Computed values

compound, symmetry, system, functional, remark, b(¹⁹⁵Pt) (A∥ = a_iso + 2b) [MHz]
zinc-blende GaP, F-43m, "Pt on Ga's site, charge +1, spin 1, about Cs symmetry, nucleus: Pt with 4 P at 2.31 to 2.34 Å, part of the defect and with the most spin", DD-PBE0 on HSE06 geometries, "transition-metal guests' couplings missed their lab check; the ground state is unsure; the orbital term is left out, and may be large", -104
diamond (carbon), -, "Pt substitutional, charge -1, spin 3/2, about Td symmetry, nucleus: Pt with 4 C at 1.88 Å, part of the defect and with the most spin", DD-PBE0 on HSE06 geometries, "transition-metal guests' couplings missed their lab check; the orbital term is left out, and may be large", 0.00